Simulation summary

With LDA, we obtain for Fe2PBr [P4mm, no. 99] (ferromagnetic configuration) a computed energy band gap of 0.00 eV.